First-principles data

Q: What does DD-r2SCANH give for substitutional beryllium on the aluminum site (4-fold site) in brownmillerite Ca2Al2O5 (1 out of 8)?
A: The theoretical largest energy gap near the Fermi level is 6.059 eV and the theoretical highest occupied to lowest unoccupied eigenvalue gap is 0.000 eV.

Q: What does r²SCAN give for orthorhombic LuBiO3(100) surface [Pnma] (film 9.1 angstroms in thickness)?
A: The surface energy σ is 1.0 J/m2.

Task: estimate the PBEsol result for monoclinic CaMg2Tl4Al2 [C2/m].
Answer: density of electronic states g(E) within roughly 0.4 eV on either side of the Fermi level 0.406 states/eV per atom

Q: What does vdW-DF-cx give for tetragonal SrAc2S2H4(100) surface [I4/mmm] (film 6.2 angstroms in thickness)?
A: The electron affinity (EA) is 3.0 eV.